Computed values

When the Si PKA in SiC (silicon carbide) in P6_3mc, #186 (polytype 4H, site: one of the inequivalent positions, coordination: 4 C, cell: 192 atoms at 0 K, recoil direction: [1 -0.61 -0.39 0.7], angle to bonded-neighbor direction: 33°, impact parameter: 0.7 Å to Si lying 3.0 Å ahead, recoil energy: 81 eV, one run) is calculated with HSE06 on r2SCAN geometries (remark: not checked against measurements), the excess energy of the relaxed damaged cell over the undamaged cell is 6.35 eV.

When the O PKA in InGaZnO4 (IGZO) (layered Ga/Zn-ordered structure (b < a < c), 1 Ga + 3 In bonded neighbours, 182-atom box, T = 0 K, kick tilted about 3° from [001], 56° off the nearest bond direction, miss distance 1.7 Å to the O atom 4.5 Å ahead) is calculated with r2SCAN molecular dynamics (remark: not checked against measurements), the total formation energy of the relaxed defects left by a recoil of 15.7 eV is 5.04 eV and the total formation energy of the relaxed defects left by a recoil of 17.2 eV is 5.07 eV.

When a recoiling Al atom in AlSb in F-43m (bonded to 4 Sb, 144-atom cell at 0 K, kicked along [0.34 0.92 -1], 49° from pointing at a bonded neighbour, on a line that passes 1.1 Å from the Al atom 4.2 Å ahead, one trajectory after a recoil of 7.57 eV) is calculated with RPBE on r2SCAN geometries (remark: not checked against measurements), the excess energy of the relaxed damaged cell over the undamaged cell is 3.89 eV.

We ran r2SCAN molecular dynamics on a recoiling Al atom in AlF3 (α-AlF3 structure, bonded to 6 F, 176-atom cell at 0 K, kicked along [0.3 0.7 -1 0.59], 9° from pointing at a bonded neighbour, on a line that passes 0.3 Å from the F atom 1.8 Å ahead) (remark: not checked against measurements) and found that its total formation energy of the relaxed defects left by a recoil of 67.5 eV is 5.46 eV.